DFT results

r2SCAN run on Rh₅AgSn₂ in P4/mmm finished: ΔHf = -0.2 eV per atom
r2SCAN+rVV10 run on KLa₄Ti₁₂Bi₁₈ in Cmmm finished: volume per atom = 26 Å3/atom
r2SCAN+U run on NiAl₂GeO₆ in R3, (101̄7) surface (remark: may be polar) finished: surface energy γ = 1.8 J/m²
r2SCAN run on AcFe₉Si₄ in R3̄m finished: ρ_calc = 7.29 g/cm^3, decomposition energy (negative if stable) = 14 meV/atom, cohesive energy of the solid = 4.85 eV per atom, electronic DOS g(EF) = 0.75 per eV per atom
r2SCAN run on Ti₄Os₅Ge in P2₁/m, (122̄) surface finished: surface energy γ = 2.9 J/m²
r2SCAN run on Hf₄TaCu₃Tl in Cmcm finished: volume per atom = 19 Å3/atom
HSE06 run on Sr₂Si₃O₈ in P2₁/c finished: calculated band gap Eg = 6.3 eV
r2SCAN+rVV10 run on beta-silver telluride finished: net magnetic moment μ = 0.0 μB per atom
r2SCAN run on AgHgVO₄ in Pnma finished: ρ_calc = 7.05 g/cm^3, cohesive energy of the solid = 4.20 eV per atom
r2SCAN run on CaPd2O5 in Cmcm finished: ΔHf = -1.2 eV per atom
r2SCAN run on La₅Ge₃C in P6₃/mcm, (112̄2) surface finished: surface energy γ = 0.8 J/m²
r2SCAN run on Ga₂Al₇ in P4/mmm finished: compression modulus = 83 GPa
r2SCAN+U run on Sc₃IrMo₄O₁₆ in Immm finished: volume per atom = 11 Å3/atom
r2SCAN run on TaVO₅ in Pnma finished: stabilization energy due to electron self-trapping = 0.19 eV, electron polaron level below the CBM = 1.09 eV
PET-MAD, by classical dynamics at 300 K run on LiPdIn₂ in Fm3̄m, temperature: 1200 finished: linear thermal expansivity at 300 K by molecular dynamics using a universal machine-learned force field = 23.7 ×10⁻⁶ K⁻¹
r2SCAN+rVV10 run on CsSc21Te32 in C2/m finished: ΔHf = -1.4 eV per atom